First-principles data

Formula	Symmetry	Functional	Remark	Energy of formation [eV/atom]
ReFe$_4$	I4/mmm, No. 139	DFT-PBEsol	-	0.02
BaLaZn$_3$In	P3m1, No. 156	DFT-r2SCAN	-	-0.41
Pb$_2$Sn$_2$S$_3$Se	R$\bar{3}$m, No. 166	PET-OMAD-S (machine-learned potential)	-	-0.50
PtAu$_2$	I4/mmm, No. 139	DFT-PBEsol	-	0.04
BaAu$_2$	P6/mmm, No. 191	optB88-vdW	-	-0.85
Ti$_4$Pt$_4$In$_2$BiSb	I$\bar{4}$, No. 82	r2SCAN+SOC	-	-0.79
LaPtNiSn	R3m	r2SCAN+rVV10	-	-0.73
Pd$_2$CuAl	I4/mmm, No. 139	GAM	-	-0.58
CsLiZnF$_6$	P312, No. 149	DFT-PBEsol	-	-2.00
MnCo$_2$Sn$_4$	R$\bar{3}$m, No. 166	DFT-r2SCAN	-	0.29
CdYSn2	P4/mmm	DFT-PBEsol	-	-0.52
NbRh3In2	P4/mmm	DFT-PBEsol	-	-0.43
Na$_2$YAgIBr$_5$	P1, No. 1	MACE-MPA-0 (machine-learned potential)	-	-1.56
Ta$_3$NbSe$_8$	R$\bar{3}$m, No. 166	rVV10	-	-0.72
Hf$_3$TiPd$_2$	P4mm, No. 99	TM	-	-0.46
Ni$_4$AuIn$_3$	P4/mmm, No. 123	DFT-HSE06	doubtful: it includes the strain energy of another functional's geometry	-0.16
Ta$_2$VN$_3$	P$\bar{6}$2c, No. 190	DFT-HSE06	-	-1.20
ScTi$_2$Si$_2$	P4/mbm, No. 127	DFT-HSE06	-	-0.73
TiCu$_2$Al$_3$	P4/mmm, No. 123	PET-OMat-S (machine-learned potential)	-	-0.28
NaLiHgF$_6$	P312, No. 149	DFT-r2SCAN	-	-1.88
MgScCuAg$_3$	R3m, No. 160	DFT-PBEsol	-	-0.15
VCo$_2$Zn	Fm$\bar{3}$m, No. 225	TM	-	-0.19
Sn$_3$GeS$_8$	C2, No. 5	DFT-PBEsol	-	-0.33
Rb2Mg2PSb	P4mm	DFT-PBEsol	-	-0.59
In$_2$TiF$_6$	C2/m, No. 12	WC	doubtful: it includes the strain energy of another functional's geometry	-2.62
V$_5$Ge	Cmmm, No. 65	DFT (LDA)	-	-0.21
CdInGaTe$_4$	I$\bar{4}$, No. 82	DFT-PBEsol	-	-0.33
Sn$_2$HfSiO$_8$	C2/m, No. 12	DFT-r2SCAN	-	-2.56
TiTaAlC	P63mc	LDA+SOC	doubtful: it includes the strain energy of another functional's geometry	-0.70
Ru$_4$NiPdAl$_4$	Amm2, No. 38	AM05	-	-0.40
TiGeO4	P-421m	RPA@r2SCAN	-	-2.49
Mo$_3$Ru$_2$Ni	P$\bar{6}$m2, No. 187	DFT (LDA)	doubtful: it includes the strain energy of another functional's geometry	0.10